Calculated properties

Formula, Space group, System, Theory, Remark, Result
ordered Hf0.5Zr0.5O2, Pc, "Ga replacing Hf paired with N replacing O, polar orthorhombic phase, alternating Hf/Zr (001) layers, charge state -2, O site coordinated by 2 Hf (2.12–2.24 Å) and 2 Zr (2.15–2.26 Å)", r2SCAN, -, Bader charge on a single O atom at 3.5 Å from the defect centre -1.33 e; Bader charge on a single O atom at 3.6 Å from the defect centre -1.35 e; Bader charge on a single Zr atom at 3.8 Å from the defect centre 2.68 e; Bader charge on a single Zr atom at 4.0 Å from the defect centre 2.66 e
Si30C10O55H30 supercell representing OSG (SiCOH) with 1 terminal methyl per 3 Si, -, "reaction Si-CH3 + NH3 → Si-NH2 + CH4 of one molecule with one Si-CH3 bond, for one 1.84 Å Si–C bond selected for low transition-state energy, attacked Si coordinated by 3 O and 1 C, leaving C by 3 H and 1 Si, at 107°, 113° and 114° to the breaking bond", r2SCAN on r2SCAN+rVV10 geometries, "barely checked against measurements; the glass is a bond-switching model; probably about 0.2 eV too low, to judge by coupled cluster on molecules", reaction barrier measured from the free molecule and the empty glass 2.04 eV; reaction barrier measured from the molecule's most stable state beside the bond 1.87 eV
EtSH adsorbed on amorphous Al2O3 with 7.2 OH per nm², -, molecularly adsorbed at 0.90 per nm², ωB97M-V//r2SCAN+rVV10, "not checked against measurements; one small patch, and a learned potential made the glass; the surface is metastable, as it has a lower form", adsorption energy (negative if bound) -0.86 eV
amorphous SiO2 slab carrying 4.1 F atoms per nm² of surface, -, "etch step (*O)2SiF2 + HF(g) → (*O)SiF3 + *OH (HF breaking the Si-O back bond), 1.45 nm² slab cell, reaction at the Si with starting bonds of 1.56 and 1.58 Å to F and 1.60 and 1.61 Å to O, of which the 1.61 Å one is cleaved", r2SCAN+rVV10, "not checked against measurements; one patch of a glass that a learned potential made; one site of one small amorphous model; the surface is metastable, as it has a lower form", E_ads of the reactant (negative if bound) -0.35 eV; product energy relative to the separated reactants -0.39 eV
the product complex of the gas-phase ligand exchange Al(CH3)2Cl + Zn(C2H5)2 → Al(C2H5)(CH3)2 + Zn(C2H5)Cl, -, singlet, PW6B95-D3(BJ)//ωB97X-D3(BJ), not checked against measurements, relative enthalpy at 298 K (vs. separated reactants) -72.6 kJ mol⁻¹
RuAl, Pm-3m, "[1-11]-oriented step edge on the (110) face, unreconstructed monolayer-high step modeled by a (5 4 -1) vicinal slab with 10.9 Å terraces, at the Ru site having 12 neighbors within a radius of 3.09 Å", PBEsol, -, displacement Δz from the ideal bulk site along the outward normal of the vicinal surface 0.14 Å; average relative bond-length change Δd/d_bulk 0.6 %; occupied d-band center relative to the Fermi level -2.12 eV
reaction Mo(C2H4)Cp2Cl* → MoCp2Cl* + C2H4* on Mo(110), -, -, optB88-vdW//rev-vdW-DF2, this method puts whole depositions too far uphill, energy of reaction with all species adsorbed separately -0.06 eV
ZrO2, Pca21, "As on O's site, on the 4a site with 3 Zr + 1 O neighbours at a mean 2.23 Å", DD-RSH-CAM, an unsure finite-size correction; this method missed its lab check, transition level (5+/3+) above Ev 3.20 eV; transition level (5+/3+) below Ec 3.27 eV
rutile GeO2, P42/mnm, "Hf on Ge's site, neutral, 1e20 defects/cm³", HSE06 (partly with r2SCAN force constants) + T-matrix and Boltzmann transport, the same calculation in r2SCAN missed its lab check, mean defect scattering rate of 1.5 THz phonons 1.5 ns⁻¹; mean defect scattering rate of 2 THz phonons 120 ns⁻¹; mean defect scattering rate of 3 THz phonons 33 ns⁻¹; mean defect scattering rate of 4 THz phonons 130 ns⁻¹; mean defect scattering rate of 6 THz phonons 69 ns⁻¹; mean defect scattering rate of 8 THz phonons 70 ns⁻¹
the second intermediate in the aqueous cleavage of the Ge-O bond of Ge(OH)3-OGeH3 (a cluster model of GeO2) by H2O2 (keeping its O-O bond), -, "3 further explicit waters, etchant at 1 mol/L, associative path; at this point: adduct", ωB97M-V/SMD//B3LYP-D4, -, Wiberg bond order between the central Ge and the leaving O 0.57; IAO atomic charge at the Ge centre 1.71 e; IAO charge on the leaving O -0.89 e
"the aqueous conversion of [Hf(C6H4O2)(OH)3(H2O)]⁻ (distorted octahedral, singlet, ligand bound by 2 phenolic O) to [Hf(C6H4O2)(OH)3]⁻ (trigonal bipyramidal, singlet, ligand bound by 2 phenolic O)", -, "balanced by liquid water; ligand, in any protonation state: catecholate", r2SCAN-D4/SMD//B3LYP-D4 with no outer waters, not checked against measurements, standard-state Gibbs free energy change (25 °C) 12.9 kJ mol⁻¹
amorphous SiCN:H with a hydrogen content of 39 at.% (simulation cell Si36N22C28H54), -, "one He atom, bottleneck in one cell, ring of 12 Si + 5 C + 7 N, center 1.76 Å from the closest atom of the pristine glass, closest contact d(He–H) = 1.93 Å", transition-state theory on r2SCAN+rVV10, not checked against measurements; the glass is a bond-switching model; uncertain by an order of magnitude or more; a real film may be far more permeable, "log_10 of the 25 °C dilute-gas permeability through that cell, expressed in mol s⁻¹ m⁻¹ Pa⁻¹ -20.6; log_10 of the 200 °C dilute-gas permeability through that cell, expressed in mol s⁻¹ m⁻¹ Pa⁻¹ -17.8; log_10 of the 400 °C dilute-gas permeability through that cell, expressed in mol s⁻¹ m⁻¹ Pa⁻¹ -16.4"
an adlayer of C2H4 on Ir(111), -, 1.03 nm² cell, RPBE//rev-vdW-DF2, "at best metastable in rev-vdW-DF2; a forced packing, past saturation", "mean adsorption energy (per adsorbate, negative for favorable adsorption) at a surface density of 8.7 nm⁻² 1.65 eV"
gaseous As(SiMe3)Cl2, -, -, PBE0-D3(BJ), -, molecular dipole moment 3.39 D; ε_HOMO -6.87 eV; calculated E_gap (HOMO-LUMO) 5.29 eV; ZPVE 300.3 kJ mol⁻¹; S⦵(298 K) 461 J/(mol K); harmonic frequency of the mode with the highest IR intensity 863 cm^-1
"bare Ru(0001) versus methylated amorphous SiO2 (a model of SiOCH), with 2.8 Si-CH3 and 1.4 OH per nm²", -, "initial uptake of (1-ethyl-1,4-cyclohexadiene)(ethylbenzene)ruthenium after the inhibitor butanal (100 Pa; a full layer wherever it stays), precursor pressure of 10 Pa", transition-state theory on r2SCAN+rVV10 (no better than guessing on published processes), "this method missed its lab check on sticking probabilities; first steps on ideal surfaces, not a film's selectivity; one patch of a glass that a learned potential made; the limits are for a further step that takes 1 s or no time; the slab may have a lower form; this approach missed its lab check on selectivity; uptake on Ru(0001) is rough; uptake on SiOCH may be too low", "lower limit of log10 of the uptake-rate ratio Ru(0001)/SiOCH at 150 °C -7.6; lower limit of log10 of the uptake-rate ratio Ru(0001)/SiOCH at 250 °C -5.7; lower limit of log10 of the uptake-rate ratio Ru(0001)/SiOCH at 350 °C -4.4; orders of magnitude by which uptake on Ru(0001) is faster than on SiOCH at 150 °C, upper limit -5.6; orders of magnitude by which uptake on Ru(0001) is faster than on SiOCH at 250 °C, upper limit -1.6; orders of magnitude by which uptake on Ru(0001) is faster than on SiOCH at 350 °C, upper limit 0.3"
bare Ru(0001) slab, -, "reaction HfI4 → HfI3* + I* at a full inhibitor layer of acetylacetone (enol) (bound by Hacac → C5H7O2* + ½ H2; 2.5 per nm²), less one molecule per cell,, A = 1.57 nm², P = 10 Pa", transition-state theory on optB88-vdW//r2SCAN+rVV10, "not checked against measurements; from a constrained structure, not a true saddle; the inhibitors move aside, over an unknown barrier; with estimated vibrations", "log10 of the reverse rate constant in s⁻¹ at 250 °C 12.5; base-10 logarithm of the reactive sticking coefficient, 250 °C 0.0"
dangling O bond (O bonded to only one Al) near the amorphous Al2O3/single-layer WSe2 interface, -, "z = 1.0 Å into amorphous Al2O3, with z = 0 at interface 2", TASK, one site in one model; a metastable level in HSE06; not converged with the cell's size; the same calculation in HSE06 missed its lab check, thermodynamic charge transition level ε(+1/0) relative to the valence band maximum of monolayer WSe2 0.29 eV
PtSi, Pnma, "slip by [010] on (101), between atomic planes 1.53 Å apart, axes b < a < c", RPBE on r2SCAN geometries, not checked against measurements, γus (normal relaxation only) 636 mJ/m²
InGaZnO4 with an amorphous structure, -, "O atom (bonded to 2 Ga and 1 Zn; 2.86 Å from the defect) at an O vacancy holding one H (charge +1; as H on metal; the missing O was bonded to 1 In, 1 Ga and 1 Zn; nearest metals Ga at 1.8 Å, Zn at 2.1 Å, In at 2.4 Å, Zn at 3.0 Å and Ga at 3.5 Å)", r2SCAN, such values missed their lab check; a learned potential made the glass; includes a lasting rearrangement of the glass, NQCC C_Q for ¹⁷O 4.71 MHz; asymmetry parameter η of the electric field gradient tensor 0.48
3C-SiC, F-43m, "N in an interstitial position, 3C polytype, charge +2, spin 1/2, about C2v symmetry, nucleus: C with 4 Si at 1.84 to 1.90 Å, 3.66 Å from the atom with the most spin, mean of 4 alike", PBEsol on HSE06 geometries, -, "A_iso(¹³C) 6.05 MHz; dipolar part of the ¹³C hyperfine interaction, (A∥ − A_iso)/2 2.96 MHz; atomic spin population (Voronoi partitioning) 0.026 electrons"
reaction SiCl* + H* → HCl* + Si* on Si-terminated tetragonal MoSi2(112) precovered with 7.3 Si per nm², -, 1.24 nm² surface supercell, r2SCAN+rVV10//rev-vdW-DF2, "the same calculation in rev-vdW-DF2 missed its lab check on clean surfaces' barriers; the surface itself rearranges; the layer rearranges into a lower form than its reference; the barrier may be too high, as the path starts above the reactants' lowest state; the search may have missed a lower arrangement of the layer", activation barrier with respect to the separately adsorbed reactants 2.29 eV; transition-state energy relative to the separately adsorbed products 0.66 eV
"dissociative electron ionisation of an isolated SiF2ClBr molecule giving neutral SiF2Cl, Br⁺ and 2 outgoing electrons", -, -, PBE0-D3(BJ)//ωB97X-D3(BJ), not checked against measurements, thermochemical threshold Eth(0 K) 15.81 eV
"ionizing electron–BO(OH) collision in the gas phase that yields the BO cation, a neutral OH fragment and 2 free electrons", -, -, CCSD(T)//ωB97X-D3(BJ), not checked against measurements, thermochemical threshold Eth(0 K) 19.08 eV
[Fe(C3H2O4)(OH)(H2O)3] (solvent: water), -, "octahedral, sextet, ligand bound by 2 carboxyl O; ligand, in any protonation state: malonate", B3LYP-D4/C-PCM with no outer waters, -, bond length r(O-H) at the H bearing the most positive charge 0.972 Å; ZPVE 368.3 kJ mol⁻¹; Fe coordination number 6